r2SCAN+rVV10 gives a neutral Ge atom on Si's site in Si(001)-(2×1)-H surface (cell cross-section 2.36 nm² parallel to the surface) a mean Ge–host bond length ⟨d⟩ at a site in the outermost atomic layer of 2.41 Å, an average germanium–host bond length (germanium in the second atomic layer) of 2.40 Å, a mean length of the Ge atom's bonds to the host (in the third atomic layer (between the dimer rows)) of 2.41 Å, a mean length of the Ge atom's bonds to the host (in the third atomic layer (under a dimer row)) of 2.38 Å, a mean length of the Ge atom's bonds to the host (in the fourth atomic layer (between the dimer rows)) of 2.41 Å and a mean length of the Ge atom's bonds to the host (in the fourth atomic layer (under a dimer row)) of 2.37 Å.